Calculated properties

| crystal | space group | method | remark | result |
|---|---|---|---|---|
| CaCd2ZnTe4 | No. 82 | MS-B86bl | - | hole effective mass mh* harmonically averaged over directions 0.400 m_e |
| Sc2GaAlN4 | No. 123 | LAK | - | hole effective mass mh* harmonically averaged over directions 0.336 m_e |
| CuCdI3 | No. 12 | vdW-DF2 | doubtful | hole effective mass mh* harmonically averaged over directions 1.422 m_e |
| SrSnSO6 | No. 149 | HSE06 hybrid DFT | doubtful | hole effective mass mh* harmonically averaged over directions 4.936 m_e |
| Be2CuInTe4 | No. 121 | DFT (PBEsol) | - | hole effective mass mh* harmonically averaged over directions 0.217 m_e; isotropic shear modulus μ (Hill approximation) 27.86 GPa; Young's modulus E in the Hill approximation 71.58 GPa; C11 80.34 GPa; C12 42.33 GPa |
| SnPbSi2O8 | C2/m | DFT (PBEsol) | - | hole effective mass mh* harmonically averaged over directions 1.421 m_e; isotropic shear modulus μ (Hill approximation) 107.1 GPa; Young's modulus E in the Hill approximation 276.8 GPa; polycrystalline Poisson's ratio ν (Hill average) 0.292; longitudinal sound velocity vl (polycrystalline) 7.317 km/s |
| Sr2TlInCl6 | R3 | r2SCAN meta-GGA | doubtful | hole effective mass mh* harmonically averaged over directions 4.926 m_e |
| barium antimonate | No. 55 | r2SCAN meta-GGA | - | hole effective mass mh* harmonically averaged over directions 1.477 m_e |
| Zn5NiV4O16 | No. 12 | r2SCAN meta-GGA | doubtful | hole effective mass mh* harmonically averaged over directions 5.059 m_e |
| LiZnBO3 | No. 2 | optPBE-vdW | doubtful | hole effective mass mh* harmonically averaged over directions 2.669 m_e |
| Rb2K2Sr3CaAs4 | No. 42 | r2SCAN meta-GGA | - | hole effective mass mh* harmonically averaged over directions 0.953 m_e |
| Cs4GaI5 | No. 79 | DFT (PBEsol) | doubtful | hole effective mass mh* harmonically averaged over directions 2.913 m_e |
| Fr2K2OCl2 | I4/mmm | DFT-LDA | - | hole effective mass mh* harmonically averaged over directions 1.614 m_e |
| HgAsOSe | No. 5 | WC | - | hole effective mass mh* harmonically averaged over directions 0.740 m_e |
| RbNa2Sc3S6 | No. 8 | HSE12 | doubtful | hole effective mass mh* harmonically averaged over directions 0.556 m_e |
| Al2SiS | No. 122 | DFT (PBEsol) | - | hole effective mass mh* harmonically averaged over directions 0.582 m_e; isotropic shear modulus μ (Hill approximation) 33.14 GPa; Young's modulus E in the Hill approximation 85.69 GPa; C11 95.56 GPa; C12 58.32 GPa |
| SrCaSc2P2O2 | Pm | r2SCAN meta-GGA | - | hole effective mass mh* harmonically averaged over directions 0.666 m_e; maximum zone-centre phonon frequency ω_max of the modelled cell 589.2 cm⁻¹ |
| BaYBS4 | C2/m | r2SCAN meta-GGA | - | hole effective mass mh* harmonically averaged over directions 0.855 m_e |
| Rb2HfIBr5 | No. 107 | r2SCAN+D3(BJ) | - | hole effective mass mh* harmonically averaged over directions 0.880 m_e |
| Cs2VOF5 | I4mm | r2SCAN+D3(BJ)-ATM | doubtful | hole effective mass mh* harmonically averaged over directions 6.065 m_e |
| Cu3VS3Te | R3m | DFT (PBEsol) | - | hole effective mass mh* harmonically averaged over directions 0.543 m_e; isotropic shear modulus μ (Hill approximation) 27.97 GPa; Young's modulus E in the Hill approximation 70.17 GPa; C11 80.57 GPa; C12 26.71 GPa |
| BaYAgS2Se | Cmcm | r2SCAN+D3(BJ)-ATM | - | hole effective mass mh* harmonically averaged over directions 0.592 m_e |
| MgTiAuLi | No. 216 | TM | - | hole effective mass mh* harmonically averaged over directions 1.437 m_e |
| CaTeF6 | C2/m | HSE06 hybrid DFT | doubtful | hole effective mass mh* harmonically averaged over directions 1.460 m_e |